With HSE06 on r2SCAN geometries, we obtain for an O atom (bonded to 2 In and 1 Ga; 2.61 Å from the defect) at interstitial H (charge +1; as a hydroxyl; nearest metals Ga at 2.5 Å, In at 2.6 Å, In at 2.8 Å, Zn at 2.8 Å and Ga at 2.8 Å) in InGaZnO<sub>4</sub> (amorphous) (remark: such values missed their lab check; a learned potential made the glass) a quadrupole coupling C_Q of ¹⁷O of 5.49 MHz.